Simulation summary

CuFe$_{2}$MnTe$_{4}$ in P$\bar{4}$2m / GGA-PBEsol (remark: not the ground state) / mean density of states in a window of roughly ±0.4 eV centred on E$_{F}$: 0.922 states/eV per atom / spin polarization P close to the Fermi level: -26.23 % / maximum local spin moment: 2.521 μB / magnetocrystalline anisotropy energy (MAE, easy axis positive): 0.014 meV/atom / K$_{MCA}$ (> 0 for an easy axis): 0.099 MJ/m³ / orbital magnetic moment of the most magnetic element: 0.057 μB
VWPt6 in P-6m2 / HSE / mean density of states in a window of roughly ±0.4 eV centred on E$_{F}$: 0.448 states/eV per atom
Cr$_{4}$CuSe$_{8}$Sn in I$\bar{4}$m2, Te dopant on a Se site (next to 3 Cr and 1 Cu), 1 in 16 / r²SCAN / mean density of states in a window of roughly ±0.4 eV centred on E$_{F}$: 0.206 states/eV per atom / spin polarization P close to the Fermi level: 40.81 % / net spin magnetization integrated over the cell: 24 μB / maximum local spin moment: 3.141 μB
TiWNiCu in P4mm / GGA-PBEsol / mean density of states in a window of roughly ±0.4 eV centred on E$_{F}$: 0.927 states/eV per atom / maximum local spin moment: 0.000 μB